Formula & Space group & System & Functional & d$_{min}$(C-Ru) [Å] \\
\hline
Ru & P63/mmc & Mo-C pair (Mo on Ru's site and interstitial C), 96-site supercell, 2.06 Å apart, sharing 4 host neighbours, C beside 5 Ru & r2SCAN & 1.97 \\